Simulation summary

Calculations on B substituting for Si paired with a vacancy on the C sublattice in 4H-CSi (4H, q = +1, point group C3v) with DFT-r2SCAN yield a mean distance from B to 3 C neighbours (for the defect's B) of 1.639 Å and a net spin moment of 0 μB.

With PBEsol at r2SCAN's lattice, we obtain for a substitutional B dopant paired with a substitutional Be dopant in C in Fd-3m, cubic (net charge 0, approximate point group C3v) a mean distance from B to 3 C neighbours (for the defect's B) of 1.534 Å and a mean distance from Be to 2 C neighbours (for the defect's Be) of 1.603 Å.